* CLuSiTc<sub>2</sub> (Immm): r²SCAN+rVV10 work of adhesion W<sub>ad</sub> on GaN(10−10) (r2SCAN+rVV10) 2.05 J m⁻², interfacial energy with GaN(10−10) (r2SCAN+rVV10) 2.49 J m⁻², r2SCAN+rVV10 wetting ratio with GaN(10−10) 0.42
* B33 HfNi, partner: GaN(10-10): r²SCAN+rVV10 work of adhesion W<sub>ad</sub> on GaN(10−10) (r2SCAN+rVV10) 2.78 J m⁻², r2SCAN+rVV10 wetting ratio with GaN(10−10) 0.67, interfacial energy with GaN(10−10) (r2SCAN+rVV10) 1.38 J m⁻²